First-principles data

PBEsol gives Y2ZnGa in P4/mmm a lowest zone-center optical phonon frequency (negative if imaginary) of 109.7 cm⁻¹, an e-ph resistivity at 300 K (I ∥ ab) of 34.93 μΩ·cm, a c-axis electron-phonon resistivity at 300 K of 41.78 μΩ·cm, a total EPC strength λ of 0.324 and an electron MFP at 300 K of 6.273 nm.
PBEsol gives NiAlGa in Amm2 (remark: without LO-TO splitting) a highest phonon wavenumber at q = 0 (without LO–TO splitting) of 392 cm⁻¹.